Computed values

Q: What does DFT (PBE) give for SrYZnTaO6 (F-43m)?
A: The volume is 12.8 Å³/atom.